Computed values

DFT (r2SCAN) predicts that ruthenium on the carbon site (Ru_C) in zinc-blende silicon carbide (neutral) has an on-site force constant of Ru (in any direction) of 27.4 eV/Å².